Computed values

Ni3SnGe [Pmma, #51] by r2SCAN → bulk modulus 159 GPa
RbKNaTlF6 [P21/c, #14] by r2SCAN → net moment 0.00 μB/atom
CuHgZnAlTe4 [I-4] by DD-r2SCANH with spin-orbit coupling → excess of the least direct gap over the band gap by DD-r2SCANH 0.00 eV
Ba2TaAs3 [C2/c, #15] by r2SCAN+rVV10 → bulk modulus 41 GPa
Ca3PbS4 [P21/m, #11], substitutional P impurity at the S site (PS) by the study of a defect (r2SCAN, against HSE06's band edges, with one trapped carrier's self-interaction removed) → defect's formation energy in mid-gap, under the growth that favours it 0.66 eV
W3Mo [Cmcm], dilute Cu solute by r2SCAN → heat of solution of Cu 1.38 eV, heat of solution of Cu at saturation 1.38 eV, change of volume by one atom of Cu -3.1 Å³, excess of the heat at saturation over that from the element 0.00 eV
ScGaW3O12 [P213, #198] by PBEsol → net moment 0.00 μB/atom
RbZnP [P63/mmc] by r2SCAN → net moment 0.00 μB/atom
KBaPbF5 [P3m1, #156] by r2SCAN+U → calculated band gap 4.72 eV
ZnAl2P2S [Cmc21, #36] by HSEsol → volume 19.9 Å³/atom
KTmZrSe4 [P21/c, #14] by HSE06 (remark: 4f levels left out) → calculated least direct gap 1.87 eV
TaFeP [Pnma, #62] by HSE06 → calculated band gap 0.00 eV
C4H [P-3m1], B on C's site by the study of a defect (r2SCAN+rVV10, against HSE06's band edges) → defect's formation energy in mid-gap, under the growth that favours it 0.15 eV
orthorhombic indium orthovanadate by r2SCANh → net moment 0.00 μB/atom
(100) CaLuAlO4 surface [Pnma, #62] by r2SCAN → surface energy 0.95 J/m2
Cs3In(O2)3 [R32, #155] by r2SCAN → net moment 0.00 μB/atom